Formula; Case; Theory; r_Nb–Cl (bond cleaved in the reaction) [Å]; Mayer bond order for the niobium–chlorine bond that undergoes cleavage in the reaction; r_Ga–C (bond cleaved in the reaction) [Å]; Mayer bond order for the gallium–carbon bond that undergoes cleavage in the reaction; Distance between the Nb and C atoms that become bonded in the reaction [Å]; Nb–C Mayer BO (bond made in the reaction)
product-side complex on the gas-phase ligand-exchange pathway from NbCl₅ + Ga(CH₃)₃ to Nb(CH₃)Cl₄ + Ga(CH₃)₂Cl; singlet; ωB97X-D3(BJ); 2.59; 0.62; 3.74; 0.00; 2.15; 1.12